Computed values

With r²SCAN+rVV10, we obtain for the band of the Mo-O stretch of OH bonded to Mo (mixed with the torsion of OH bonded to Mo; 2 modes per cell) at the reacting site after the step O-MoOCl3* + H2O → O-MoOCl2(OH)* + HCl (earlier: MoOCl4 binds at O-H and loses Cl as HCl) on α-cristobalite SiO2(101) with 4.9 single silanols per nm² (1.6 nm² cell) (remark: not checked against measurements; the product may have lower forms; less sure, as it couples to atoms that were held) an absolute IR intensity A per cell (E-field perpendicular to the surface) of 11 km/mol.